{"compound": "ReHf2S3Se3", "space_group": "Cm, no. 8", "method": "HSEsol", "electronic DOS in a window of about ±0.2 eV centered on the Fermi energy [states/eV per atom]": 0.106}
{"compound": "LaMgNO", "space_group": "Pca2_1, no. 29", "method": "DFT-PBEsol", "remark": "doubtful", "CBM effective mass [m_0]": 1.50}
{"compound": "KB2SbO6", "space_group": "R-3", "method": "SCAN", "CBM effective mass [m_0]": 0.78}
{"compound": "MgGeSbAs", "space_group": "Ama2, no. 40", "system": "C2-ordered, unlike-pair fraction 58%", "method": "DFT-PBEsol", "computed electronic band gap [eV]": 0.00}
{"compound": "Cu3NS4", "space_group": "I-42m", "method": "PET-OMat-S (machine-learned potential)", "elastic constant C11 [GPa]": 123.7, "elastic constant C12 [GPa]": 72.03, "elastic constant C13 [GPa]": 71.12, "elastic constant C33 [GPa]": 102.8, "elastic constant C44 [GPa]": -56.20}
{"compound": "Ta2HgO6", "space_group": "P4_2/mnm, no. 136", "system": "-3% (001) biaxial strain", "method": "DFT-HSE06", "computed electronic band gap [eV]": 3.71}
{"compound": "VRe8", "space_group": "I4/mmm", "method": "DFT (LDA)", "atomic volume [A^3/atom]": 14.3}
{"compound": "ordered Hf0.5Zr0.5Se5", "space_group": "Amm2, no. 38", "system": "-3.6% biaxial strain parallel to (001), zero out-of-plane strain", "method": "optPBE-vdW", "computed electronic band gap [eV]": 0.00}